Simulation summary

According to r2SCAN+rVV10, orthorhombic copper disulfide (CuS2) [Pnnm] (metal: Li, role: cathode) has a mean discharge potential against lithium with a lower cut-off of 1.5 V of 2.11 V, a gravimetric Li capacity (1.5 V lower cut-off) of 840 mAh/g and a relative volume change upon reaction with lithium down to 1.5 V of 112 %.
At the vdW-DF3-opt2 level, tetragonal neodymium bismuth copper oxide (NdBiCuO4) [I4mm] shows a mean discharge potential against lithium with a lower cut-off of 1.5 V of 2.02 V and a gravimetric Li capacity (1.5 V lower cut-off) of 279 mAh/g.
According to r2SCAN+U, orthorhombic cesium potassium vanadium fluoride (CsKVF7) [Cmme] has a mean discharge potential against lithium with a lower cut-off of 1.5 V of 3.22 V, a gravimetric Li capacity (1.5 V lower cut-off) of 264 mAh/g and a relative volume change upon reaction with lithium down to 1.5 V of -4 %.
According to r2SCAN+U, monoclinic manganese chromium oxide (MnCr5O16) [P21/c] (metal: Li, role: cathode) has a mean discharge potential against lithium with a lower cut-off of 1.5 V of 3.18 V, a gravimetric Li capacity (1.5 V lower cut-off) of 657 mAh/g and a relative volume change upon reaction with lithium down to 1.5 V of 2 %.
According to r2SCAN, rhombohedral bismuth ruthenium fluoride (BiRuF6) [R-3] has a mean discharge potential against lithium with a lower cut-off of 1.5 V of 3.36 V, a gravimetric Li capacity (1.5 V lower cut-off) of 379 mAh/g and a relative volume change upon reaction with lithium down to 1.5 V of 20 %.
At the r2SCAN+U level, KVF6 [R-3] shows a mean discharge potential against lithium with a lower cut-off of 1.5 V of 2.76 V, a gravimetric Li capacity (1.5 V lower cut-off) of 657 mAh/g and a relative volume change upon reaction with lithium down to 1.5 V of 17 %.
According to r2SCAN+rVV10, rhombohedral lead magnesium fluoride (PbMgF6) [R-3] has a mean discharge potential against lithium with a lower cut-off of 1.5 V of 3.72 V, a gravimetric Li capacity (1.5 V lower cut-off) of 310 mAh/g and a relative volume change upon reaction with lithium down to 1.5 V of 19 %.
At the r2SCAN level, BiPO4 [P21/m] shows a mean discharge potential against lithium with a lower cut-off of 1.5 V of 2.72 V, a gravimetric Li capacity (1.5 V lower cut-off) of 265 mAh/g and a relative volume change upon reaction with lithium down to 1.5 V of 39 %.
At the r2SCAN+U level, triclinic Cr2O3(AsO4) [P1] (metal: Li, role: cathode) shows a mean discharge potential against lithium with a lower cut-off of 1.5 V of 3.53 V, a gravimetric Li capacity (1.5 V lower cut-off) of 392 mAh/g and a relative volume change upon reaction with lithium down to 1.5 V of 10 %.
According to r2SCAN+U+rVV10, orthorhombic cobalt vanadium oxide (CoVO4) [Cmcm] (metal: Li, role: cathode, start: crystal) (remark: the crystal is unstable) has a mean discharge potential against lithium with a lower cut-off of 1.5 V of 3.03 V.
At the r2SCAN+U level, rhombohedral copper nickel oxide (CuNi4O8) [R-3m] (metal: Li, role: cathode) shows a mean discharge potential against lithium with a lower cut-off of 1.5 V of 2.32 V, a gravimetric Li capacity (1.5 V lower cut-off) of 1006 mAh/g and a relative volume change upon reaction with lithium down to 1.5 V of 84 %.
According to r2SCAN, rutile chromium dioxide [P42/mnm] (metal: Li, role: cathode) has a mean discharge potential against lithium with a lower cut-off of 1.5 V of 3.15 V, a gravimetric Li capacity (1.5 V lower cut-off) of 319 mAh/g and a relative volume change upon reaction with lithium down to 1.5 V of 23 %.
At the r2SCAN level, monoclinic gadolinium copper oxide (GdCu2O4) [C2/c] (metal: Li, role: cathode) shows a mean discharge potential against lithium with a lower cut-off of 1.5 V of 2.22 V, a gravimetric Li capacity (1.5 V lower cut-off) of 385 mAh/g and a relative volume change upon reaction with lithium down to 1.5 V of 57 %.